- SiH2I2(ads) → SiHI2(ads) + H(ads) on Si-terminated NbSi2(10-12), N(CH3)2-precovered at 3.9 nm⁻², slab area 1.53 × 10⁻¹⁴ cm² per cell: harmonic transition-state theory on rev-vdW-DF2 (remark: this method missed its lab check on clean surfaces' barriers; the surface itself rearranges; a bond is so stretched that an adsorbate may be little more than its pieces; the layer rearranges into a higher form than its reference, and a lower one may exist; an adsorbed state may be short-lived; only an estimate, as no saddle converged) log10 of the reverse reaction rate per site in s⁻¹ at unit coverages and 300 °C 2.4
- wurtzite Al0.67Sc0.33N(0001) film sandwiched between two Pt(111) electrodes under short-circuit boundary conditions, 8 cation planes thick, ordered alloy with zigzag chains of the rarer cation, fcc Pt strained to fit the film, abrupt single-domain model, with 1 N removed and 1 O added for each outermost cation at its top interface, polarized away from the top interface: LDA on r2SCAN+rVV10 geometries (remark: not checked against measurements; includes any change in the interface's reconstruction) change in total energy upon N replacement at the stoichiometric interface, relative to N2 and O2 at 0 K, uncorrected -3.03 eV per N replaced
- Al at the coincidence interface of Ir(111) with N-terminated WC-type TaN(0001), one solute atom per 1.02 nm², matched at 16:13 surface cells, rotated by 13.9°, TaN strained by 2.7% and 2.7%: r²SCAN (remark: not checked against measurements; an idealized interface, with no sites tried inside the TaN; the fracture surfaces are metastable) E_seg^FS, solute from a bulk substitutional site in Ir to the Ir fracture surface (negative = binding) -0.63 eV
- the reaction RuCp2* → Ru(cyclo[CCHCHCHCH])(Cp)* + H* on Ru(10-15) precovered with 8.9 CO per nm², 1.69 nm² cell: harmonic transition-state theory on r2SCAN+rVV10//rev-vdW-DF2 (remark: the same calculation in rev-vdW-DF2 missed its lab check on clean surfaces' barriers; an adsorbate's ring lies on the surface, and has nearly left its metal; may be too fast, as any rise to the separated fragments isn't counted) lg(k_fwd/s⁻¹) at 200 °C 3.1, lg(k_fwd/s⁻¹) at 300 °C 4.9, lg(k_fwd/s⁻¹) at 400 °C 6.2
- formation of [Pd(C2O4)2]²⁻ from [Pd(C2O4)(H2O)2] and C2O4²⁻ with release of 2 H2O in aqueous solution, ligand, in any protonation state: oxalate: r2SCAN-D4/SMD//B3LYP-D4 with 12 explicit outer waters (remark: the same calculation in ωB97M-V/SMD missed its lab check; the method's mean absolute error on like measurements is 2.9 log units) log10 of the complex formation constant at 25 °C 4.4
- hydroxylated wurtzite ZnO(0001), with 5.6 bridging OH per nm², reaction O-InCl2* + H2O → O-InCl(OH)* + HCl (co-reactant's ligand exchange; following O-H* + InCl3 → O-InCl2* + HCl; the grafted In is bonded to one O and one OH of the surface), 1.08 nm² cell: rev-vdW-DF2//r2SCAN+rVV10 (remark: not checked against measurements; the polar slab has an unscreened field) adsorption energy before reaction (negative if bound) -1.22 eV, E(separated products) − E(separated reactants) 0.75 eV, reaction energy ΔE, separated reactants → separated products, at the most favorable site found 0.67 eV
- P at the Σ9 symmetric tilt GB in fcc Cu with boundary plane (114) and tilt axis [1-10], occupying Cu lattice sites, 0.92 solutes per nm²: r2SCAN + Landauer transport (remark: this method missed its lab check on pure metals' clean boundaries; a lower structure may exist; may not be converged) solute-induced increase in specific grain boundary resistance 0.081 fΩ m², specific resistance 0.199 fΩ m², mean electron reflection probability 18.4 %, G/A (Landauer) 0.9240 ×10¹⁵ S/m²
- AlAs (space group No. 216), (111) surface plane, outermost Al atom on one side of a stepped slab, thickness 19.7 Å, in-plane cell 8.03 Å × 8.03 Å, cell angle 60°: r²SCAN (remark: may depend on the slab's thickness) partial charge from Bader analysis 1.75 e, closest Al-As contact 2.41 Å
- monoclinic HfO2, complex formed by an yttrium atom occupying a hafnium lattice site and a tungsten atom occupying a hafnium lattice site, charge 0, spin 1/2, about C1 symmetry, nucleus: Hf with 7 O at 2.04 to 2.23 Å, 3.4 Å from the atom with the most spin: r2SCAN on HSE06 geometries ∫(ρ↑ − ρ↓) dV over the atom's Voronoi cell 0.007 electrons
- Si0.5Ge0.5(100)-(2×1), with one Cl on each dimer atom, etch step (*Ge)2(*GeCl)SiCl + H(g) → (*Ge)2SiHCl + *GeCl• (H• breaking the Si-Ge dimer bond, from the Si side), at a site with one Si that starts bonded to Cl at 2.04, Ge at 2.38, Ge at 2.39 and Ge at 2.46 Å, whose 2.46 Å bond breaks, 1.22 nm² cell: r2SCAN+rVV10 (remark: one random arrangement of the alloy) change in the slab's outward dipole per simulation cell from the unreacted surface to the products before desorption 0.04 e Å
- oxygen vacancy in amorphous In–Zn–O (In:Zn = 2:1), averaged across sites: r2SCAN + transition-state theory (remark: a learned potential made the glass; not checked against measurements) log10 of the vacancy hop rate (s⁻¹), lowest-barrier hop, charge state +2, 100 °C 4.8, log10 of the vacancy hop rate (s⁻¹), lowest-barrier hop, charge state +2, 250 °C 7.1
- layered hexagonal (held flat) AlN with Be on 12.5% of the cation sites and Ti on 12.5% of the cation sites, stress-free, one quasi-random Al36Be6Ti6N48 cell: GGA-PBEsol (remark: not checked against measurements) cell parameter a 3.279 Å, cell length c 4.182 Å
- amorphous In-Ga-Zn oxide (In:Ga:Zn = 2:1:1), O atom (neighbours Zn at 2.05 Å (which has 4 O), In at 2.15 Å (6 O), In at 2.17 Å (6 O), In at 2.20 Å (3 O); 3.39 Å from the defect) at an O vacancy (charge 0; the missing O was bonded to 1 In and 2 Ga; nearest metals In at 1.5 Å, Ga at 1.7 Å, Ga at 2.8 Å, Zn at 3.2 Å and Zn at 3.3 Å): r2SCAN with half a core hole (remark: such values missed their lab check; a learned potential made the glass) oxygen K-edge absorption threshold shift ΔE relative to the same atom in the absence of the defect -0.06 eV, ΔE_centroid (O K-edge XAS, relative to the same atom without the defect) -0.28 eV
- In-Ga-Zn oxide (amorphous, 2:1:3 metal atomic ratio), metal with a share of the trapped electrons at an O vacancy (charge 0): r²SCAN (remark: such values missed their lab check, which had only other elements; a learned potential made the glass; some sites may ionize in a larger cell; some sites include a lasting rearrangement of the glass) mean absolute ¹¹⁵In NQCC (C_Q) for 24 sites occupied by In 239 MHz, minimum magnitude of the ¹¹⁵In quadrupolar coupling constant C_Q over 24 In sites 74 MHz, max. absolute ¹¹⁵In QCC (C_Q, 24 In sites) 446 MHz, 1σ variation over 24 In sites in the unsigned ¹¹⁵In NMR quadrupolar coupling C_Q 94 MHz, mean abs(C_Q) of ¹¹⁵In bonded to 3 O (4 sites) 315 MHz, mean abs(C_Q) of ¹¹⁵In bonded to 4 O (15 sites) 226 MHz
- bond scission of adsorbed CHCHO that gives CHCO* and H* on iridium (100): harmonic transition-state theory on rev-vdW-DF2 (remark: this method missed its lab check on barriers; the saddle has no imaginary mode on a rigid slab; the saddle is mainly another motion than the bond's breaking) lg(k_fwd/s⁻¹) at 200 °C 7.4, lg(k_fwd/s⁻¹) at 300 °C 8.4, lg(k_fwd/s⁻¹) at 400 °C 9.1, log10 of the reverse reaction rate per site in s⁻¹ at unit coverages and 300 °C 4.4
- diamond-cubic Ge, complex formed by a lattice vacancy and substitutional antimony, at the measured lattice, charge -2, spin 1/2, about Cs symmetry, nucleus: Ge with 4 Ge at 2.45 to 2.46 Å, 4.28 Å from the atom with the most spin, mean of 2 alike: DD-PBE0 on HSE06 geometries (remark: probably depends on the cell's size) ∫(ρ↑ − ρ↓) dV over the atom's Voronoi cell 0.017 electrons